Computed values

Compound, Space group, Theory, Remark, Energy of formation [eV/atom]
Pb4Hf3O10, I4/mmm, MACE-MPA-0 (machine-learned potential), -, -2.51
Ti3Ge, Pm-3n, SCAN, doubtful: it includes the strain energy of another functional's geometry, -0.46
Fe5Ga4Si, P4/mmm, BEEF-vdW, doubtful: it includes the strain energy of another functional's geometry, -0.10
C5H5ClIN, P21/m, LDA, doubtful: it includes the strain energy of another functional's geometry, -0.18